Simulation summary

r²SCAN+rVV10 predicts that an NbOI2-type monolayer of TaOBrI (Br above, I below) (relaxed from a polar start) (remark: not checked against measurements; it has no polar well) has a thickness between its outer atomic planes of 4.43 Å and an electrostatic potential step (vacuum above minus below) of -0.609 V.